Computed values

We ran r²SCAN on K<sub>5</sub>Na<sub>2</sub>LiSi<sub>8</sub> [P2<sub>1</sub>] (elements: K and Na) and found that its lowest K–Na antisite pair formation energy is 0.02 eV.